Calculations on the (11-1) surface of NbCaF6 (space group C2/m) (terminated by F over CaNbF4) with DFT-r2SCAN yield a surface energy of 0.27 J/m2. Calculations on the (10-10) surface of Cu2Mg2Sr3Sb4 (space group P-3m1) (terminated by a half-occupied layer of Sr over MgCuSb2) with r²SCAN+rVV10 yield a surface energy of 1.02 J/m2. With DFT-r2SCAN, we obtain for the (101) surface of SrIn2O4 (space group Pnma) (ending in O (out of InO) over O, In (out of InO) and Sr) a surface energy of 1.38 J/m2. With DFT-r2SCAN, we obtain for the (10-11) surface of Fe5Ge (space group P-3m1) (ending in half a plane of Fe over Fe2Ge) a surface energy of 2.28 J/m2.